Simulation summary

In5AlP4As2 (space group #156) by PET-MAD-S 1.6 (machine-learned potential) → C44 24.94 GPa, Poisson's ratio νH in the Hill approximation 0.287, empirically estimated Vickers hardness 4.405 GPa, longitudinal wave speed cL in a polycrystal 4.572 km s⁻¹, polycrystalline transverse sound velocity 2.499 km s⁻¹, θD from elastic constants 280.4 K
Cu8PdPt (space group #83) by MACE-MPA-0 (machine-learned potential) (remark: without LO-TO splitting) → maximum zone-center phonon frequency (no LO-TO splitting) 222 cm-1
ScInTe3 (space group #11) by DFT-r2SCAN → formation energy -0.95 eV/atom
MgRhZnGa (space group #216) by DFT-PBEsol → lowest optical-branch frequency at the BZ center (negative for an imaginary mode) 102.2 cm-1
Cd5Sn3Se8 (space group #166), +3% (0001) biaxial strain by DFT (LDA) → density of states N(E) averaged over approximately EF ± 0.4 eV 0.163 states/eV per atom, strain energy per atom 11.83 meV atom⁻¹, mean in-plane stress (negative in compression) 2.652 GPa
Au3TaSeTe3 (space group #160) by DFT-r2SCAN → mean atomic volume 30.3 A^3/atom
SrCaBi2O6 (space group #146), -1.5% (10-10) biaxial strain by rev-vdW-DF2 → mean atomic volume 15.6 A^3/atom
NaRhTe2 (space group #166) by DFT-HSE06 (remark: doubtful) → electron band mass 0.37 m_0